DFT results

reduced-density amorphous InGaZnO4 (ρ = 5.53 g cm⁻³), In atom (with a share of the trapped electrons; neighbours O at 2.07, 2.10, 2.13 and 2.15 Å; nearest metal In at 3.05 Å; 4.56 Å from the defect) at interstitial H (charge -1; as a hydroxyl; nearest metals Ga at 2.4 Å, Ga at 2.5 Å, Zn at 2.5 Å, Zn at 2.7 Å and In at 2.9 Å) | r2SCAN ΔSCF (remark: not checked against measurements; a learned potential made the glass; metals trap two of the electrons, and in HSE06 such forms are almost never as stable as charge +1; includes a lasting rearrangement of the glass; without the cell's charged background, about 0.2 eV higher per unit of positive charge) | XPS chemical shift ΔEb of the In 3d level relative to its mean in the defect-free film -0.10 eV